{"formula": "Zr-alloyed anatase TiO2 with 2 Zr on the Ti sublattice per 8 formula units", "case": "space group P-1, single quasi-random configuration, relaxed stress-free cell", "xc": "r2SCAN+rVV10", "remark": "not checked against measurements", "Zr effective coordination number": 5.9, "Δr_max(Zr) from the ideal site [Å]": 0.07, "Δr_max(O) from the ideal site [Å]": 0.16}
{"formula": "polar Pca2₁ orthorhombic ZrO2", "case": "(011) film, +1% epitaxial strain", "xc": "r2SCAN+rVV10", "effective coordination number of zirconium": 6.7, "mean bond length around Zr [Å]": 2.152, "effective coordination number of oxygen": 3.4, "mean bond length around O [Å]": 2.151}
{"formula": "antipolar orthorhombic Pbca ZrO2 with 4.69% uncompensated O vacancies on the O sites", "case": "Zr32O61 cell at its equilibrium lattice parameters", "xc": "r2SCAN+rVV10", "effective coordination number of zirconium": 6.5, "mean bond length around Zr [Å]": 2.144, "effective coordination number of oxygen": 3.4, "mean bond length around O [Å]": 2.142}
{"formula": "polar Pca2₁ phase of ZrO2 doped with N on 3.12% of anion sites and compensated by vacancies on 1.56% of O sites", "case": "epitaxial (111) film, in-plane biaxial strain of -2%, Zr32O61N2 supercell", "xc": "r2SCAN+rVV10", "effective coordination number of zirconium": 6.7, "mean bond length around Zr [Å]": 2.133, "effective coordination number of oxygen": 3.4, "mean bond length around O [Å]": 2.133, "effective coordination number of nitrogen": 3.9, "mean bond length around N [Å]": 2.121}
{"formula": "perovskite-type SrTiO3 in which zirconium replaces 1 of the titanium atoms in 4 formula units", "case": "biaxially strained (001) film, ε = +1%, space group P1", "xc": "r2SCAN+rVV10", "remark": "not checked against measurements; for one orientation of the dopants", "Zr effective coordination number": 6, "Δr_max(Zr) from the ideal site [Å]": 0.06, "mean bond distance around Ti [Å]": 1.947, "min. Ti bond length [Å]": 1.868, "Ti effective coordination number": 5.5, "Δr_max(Ti) from the ideal site [Å]": 0.18}
{"formula": "antipolar orthorhombic (Pbca) HfO2 with Zr on 75% of the cation sites, with the dopants filling adjacent cation planes in turn, normal to the polar phase's a axis", "case": "Zr24Hf8O64 cell at its equilibrium lattice parameters", "xc": "r2SCAN+rVV10", "effective coordination number of zirconium": 6.8, "mean bond length around Zr [Å]": 2.149, "effective coordination number of hafnium": 6.9, "mean bond length around Hf [Å]": 2.136, "effective coordination number of oxygen": 3.5, "mean bond length around O [Å]": 2.144}
{"formula": "monoclinic ZrO2 (P21/c) with uncompensated O vacancies on 3.12% of O sites", "case": "lattice-matched to the (111) plane of the polar phase at +2% biaxial strain, in its own lowest-energy orientation, Zr32O62 supercell", "xc": "r2SCAN+rVV10", "effective coordination number of zirconium": 6.5, "mean bond length around Zr [Å]": 2.139, "effective coordination number of oxygen": 3.4, "mean bond length around O [Å]": 2.136}
{"formula": "a (001) superlattice of rutile TiO2 and ZrO2", "case": "5 and 1 cation planes in turn, stress-free, space group Cmcm", "xc": "r2SCAN+rVV10", "remark": "not checked against measurements; the rutile cell can't hold a distortion that may lower it", "Zr effective coordination number": 6, "Δr_max(Zr) from the ideal site [Å]": 0.00, "Δr_max(O) from the ideal site [Å]": 0.12}